formula; space group; method; lowest optical phonon at the zone centre (negative if imaginary) [cm⁻¹]; mean electronic relative permittivity; long-wavelength refractive index (mean over directions); birefringence (extraordinary less ordinary index)
Ba2 F6 Mg1; P-3m1, No. 164; r2SCAN+D4; 42.74; 2.461; 1.569; 0.005